First-principles data

formula, space group, case, method, remark, result
orthorhombic Ag2 Ge1 S2 Te1, "Imm2, #44", "Cd replacing Ag, x_Cd = 25%", HSE06, -, calculated maximum gap around the Fermi energy 0.410 eV; calculated gap between the highest occupied and lowest unoccupied levels 0.000 eV
Li3CuCl4, R3m, -, PBEsol, -, θD from the mean sound velocity 240.6 K
monoclinic Bi3 Hf2 Sb3, "Cm, #8", -, SCAN, doubtful: it includes the strain energy of another functional's geometry, HfBi3–HfSb3 mixing energy (Cmcm endmembers as reference) 14.84 meV per atom
tetragonal Cr1 Ir1 Ti2, "P4/mmm, #123", "Ag replacing Ir, 1/8 substitution", PBEsol, -, substitutional energy 2.90 eV
hexagonal Co1 Si1 Ti1, "P-62m, #189", "Ag replacing Co, 1/9 substitution", r2SCAN+rVV10, -, mean density of states in a window of roughly ±0.4 eV centred on EF 0.643 states/eV per atom
tetragonal ordered Sc0.8Al0.2N, "I4/m, #87", "neutral N vacancy defect (next to 1 Al and 5 Sc), 30-atom simulation cell", WC, -, calculated maximum gap around the Fermi energy 0.328 eV; calculated gap between the highest occupied and lowest unoccupied levels 0.000 eV
tetragonal Se4 V5, "I4/m, #87", "Ag replacing vanadium (12-fold site), 1/15 substitution", r2SCAN, -, substitutional energy 2.91 eV
tetragonal Cs1 Na1 Po1, "P4/nmm, #129", -, HSE06, -, ΔHf -1.04 eV atom⁻¹
Pd2S3, Pmmn, "sheet, 1 layer", MS-B86bl, -, calculated minimum direct energy gap 0.856 eV
YbCr2Si2, I4/mmm, "(100) surface, 3.7 Å film", mBEEF, -, mean density of states in a window of roughly ±0.2 eV centred on EF 0.628 states/eV per atom; spin polarization near the Fermi level -13.12 %
BaPtGe3, I4mm, -, r2SCAN+SOC, -, mean density of states in a window of roughly ±0.4 eV centred on EF 0.324 states/eV per atom
tetragonal Al2 Mg1 Se4, "P-42m, #111", "neutral antisite Se on the Mg sublattice, 28-atom simulation cell", r2SCAN, -, calculated maximum gap around the Fermi energy 1.518 eV; calculated gap between the highest occupied and lowest unoccupied levels 1.518 eV